Computed values

crystal; symmetry; system; method; remark; result
ZrGa2; #191; -; AM05; -; "density of electronic states g(E) within roughly 0.2 eV on either side of the Fermi level 0.187 states/eV per atom; Fermi-surface average of vF 4.684 10⁵ m/s"
Sc3HfSn2C2; P3m1; -; hybrid DFT (HSE06); -; density of electronic states g(E) within roughly 0.2 eV on either side of the Fermi level 0.290 states/eV per atom
Ca2PdAu; Fm-3m; +1% biaxial strain in the (110) plane; DFT (r2SCAN); -; "density of electronic states g(E) within roughly 0.2 eV on either side of the Fermi level 0.459 states/eV per atom; Fermi-surface average of vF 7.014 10⁵ m/s; energy difference ΔE with respect to the unstrained lattice 1.344 meV per atom; mean biaxial stress (tension positive) 0.897 GPa"
MnCoNiTl; #216; using the MnCoNiSn cell parameters; hybrid DFT (HSE06); -; "density of electronic states g(E) within roughly 0.2 eV on either side of the Fermi level 0.359 states/eV per atom; spin polarization near EF -24.71 %; maximum atom-resolved spin moment 4.139 μ_B"
Ta3NbN2; P3m1; -; DFT (r2SCAN); -; "density of electronic states g(E) within roughly 0.2 eV on either side of the Fermi level 0.422 states/eV per atom; unscreened plasma energy averaged over polarisation directions 6.074 eV; intraband plasma energy for polarisation parallel to the basal plane 5.570 eV; c-axis Drude plasma frequency 6.973 eV; product of resistivity and electron mean free path, averaged over directions 10.14 10⁻¹⁶ Ω m²; ρ0λ within the basal plane 11.67 10⁻¹⁶ Ω m²"
La2TiNbGe2; #115; +2% biaxial (001) strain at constant perpendicular cell length; AM05; -; "density of electronic states g(E) within roughly 0.2 eV on either side of the Fermi level 1.079 states/eV per atom; energy difference ΔE with respect to the unstrained lattice 9.208 meV per atom; mean biaxial stress (tension positive) 3.288 GPa"
Ir2PtAl4; #166; -; DFT (PBEsol); -; "density of electronic states g(E) within roughly 0.2 eV on either side of the Fermi level 0.257 states/eV per atom; Hill-averaged shear modulus GH 92.38 GPa; E_Hill 238.8 GPa; elastic constant C11 333.5 GPa; elastic constant C12 130.4 GPa; elastic constant C13 126.7 GPa"
Mo2SiGe; #47; -; hybrid DFT (HSE06); -; "density of electronic states g(E) within roughly 0.2 eV on either side of the Fermi level 0.543 states/eV per atom; Fermi-surface average of vF 6.019 10⁵ m/s; Hill-averaged shear modulus GH 60.29 GPa; E_Hill 164.4 GPa; ν (Hill average) 0.364; isotropic aggregate VP 5.845 km s⁻¹"
Zn5SeTe4; R-3m; -; DFT (r2SCAN); doubtful; density of electronic states g(E) within roughly 0.2 eV on either side of the Fermi level 0.365 states/eV per atom
TiNb2CN2; #164; -; DFT (r2SCAN); -; "density of electronic states g(E) within roughly 0.2 eV on either side of the Fermi level 0.439 states/eV per atom; unscreened plasma energy averaged over polarisation directions 7.394 eV; intraband plasma energy for polarisation parallel to the basal plane 7.489 eV; c-axis Drude plasma frequency 7.202 eV; product of resistivity and electron mean free path, averaged over directions 6.757 10⁻¹⁶ Ω m²; ρ0λ within the basal plane 6.639 10⁻¹⁶ Ω m²"
SrS4; P2/m; -; DFT (PBEsol); doubtful; density of electronic states g(E) within roughly 0.2 eV on either side of the Fermi level 0.345 states/eV per atom
Mo2TaVC2; #8; -; AM05; -; density of electronic states g(E) within roughly 0.2 eV on either side of the Fermi level 0.644 states/eV per atom
MgYScAu2; #119; -; mBEEF; -; density of electronic states g(E) within roughly 0.2 eV on either side of the Fermi level 0.820 states/eV per atom
HfV3C4; Pmm2; -; hybrid DFT (HSE06); -; density of electronic states g(E) within roughly 0.2 eV on either side of the Fermi level 0.341 states/eV per atom
Sr3MgN; Pm-3m; -; hybrid DFT (HSE06); -; "density of electronic states g(E) within roughly 0.2 eV on either side of the Fermi level 0.635 states/eV per atom; Hill-averaged shear modulus GH 21.60 GPa; E_Hill 53.57 GPa; elastic constant C11 60.82 GPa; elastic constant C12 21.09 GPa; elastic constant C44 22.85 GPa"
FeGaPb; #216; -; DFT-LDA; not the ground state; "density of electronic states g(E) within roughly 0.2 eV on either side of the Fermi level 1.339 states/eV per atom; Fermi-surface average of vF 2.801 10⁵ m/s; spin polarization near EF -54.99 %; maximum atom-resolved spin moment 1.247 μ_B"
Hf4N; #221; -; PBEsol+SOC; -; density of electronic states g(E) within roughly 0.2 eV on either side of the Fermi level 0.867 states/eV per atom
RhNi3Al4; #229; -; hybrid DFT (HSE06); -; density of electronic states g(E) within roughly 0.2 eV on either side of the Fermi level 0.385 states/eV per atom
TiHg; #51; -; MS-B86bl; -; "density of electronic states g(E) within roughly 0.2 eV on either side of the Fermi level 0.523 states/eV per atom; Fermi-surface average of vF 3.943 10⁵ m/s; spin polarization near EF 16.42 %; maximum atom-resolved spin moment 1.054 μ_B"
HfRuCoZn; #216; using the HfRuCoAl cell parameters; DFT-LDA; -; "density of electronic states g(E) within roughly 0.2 eV on either side of the Fermi level 0.953 states/eV per atom; Fermi-surface average of vF 2.882 10⁵ m/s; maximum atom-resolved spin moment 0.000 μ_B"
MnCoNiZn; F-43m; -; r2SCAN+rVV10; -; "density of electronic states g(E) within roughly 0.2 eV on either side of the Fermi level 0.631 states/eV per atom; Fermi-surface average of vF 3.362 10⁵ m/s; spin polarization near EF -17.54 %; maximum atom-resolved spin moment 3.338 μ_B"
Al5P2As2Bi; #160; (0001)-plane biaxial strain: -0.5%; MS0; -; density of electronic states g(E) within roughly 0.2 eV on either side of the Fermi level 0.045 states/eV per atom
Au3BiTe4; #12; -; DFT (PBEsol); -; density of electronic states g(E) within roughly 0.2 eV on either side of the Fermi level 0.355 states/eV per atom
CsKHgF6; #156; using the CsRbHgF6 cell parameters; hybrid DFT (HSE06); doubtful: the average over energy may be far from the value at the Fermi level itself, and can even change the other way; density of electronic states g(E) within roughly 0.2 eV on either side of the Fermi level 0.927 states/eV per atom
LuPd2Ag; #123; using the ScPd2Ag cell parameters; DFT (PBEsol); -; "density of electronic states g(E) within roughly 0.2 eV on either side of the Fermi level 0.398 states/eV per atom; Fermi-surface average of vF 2.597 10⁵ m/s"
LaAg2Al2; #139; (110)-plane biaxial strain: +1.5%; SCAN+rVV10; -; "density of electronic states g(E) within roughly 0.2 eV on either side of the Fermi level 0.597 states/eV per atom; energy difference ΔE with respect to the unstrained lattice 3.299 meV per atom; mean biaxial stress (tension positive) 1.661 GPa"
TaAu; Pmma; -; DFT-LDA; -; "density of electronic states g(E) within roughly 0.2 eV on either side of the Fermi level 0.744 states/eV per atom; Fermi-surface average of vF 4.702 10⁵ m/s"
TiCoCuIn; F-43m; -; AM05; -; "density of electronic states g(E) within roughly 0.2 eV on either side of the Fermi level 0.962 states/eV per atom; Fermi-surface average of vF 2.350 10⁵ m/s"
WAl; P4/nmm; -; hybrid DFT (HSE06); -; "density of electronic states g(E) within roughly 0.2 eV on either side of the Fermi level 0.281 states/eV per atom; Fermi-surface average of vF 7.039 10⁵ m/s"
B20 PtAl; P213; -; r2SCAN+SOC; -; density of electronic states g(E) within roughly 0.2 eV on either side of the Fermi level 0.191 states/eV per atom
GeSi3; R-3; +0.5% biaxial strain in the (0001) plane; vdW-DF-C09; -; density of electronic states g(E) within roughly 0.2 eV on either side of the Fermi level 0.103 states/eV per atom
2H-TaS2; -; (0001)-plane biaxial strain: -1.5%; rSCAN; -; density of electronic states g(E) within roughly 0.2 eV on either side of the Fermi level 0.730 states/eV per atom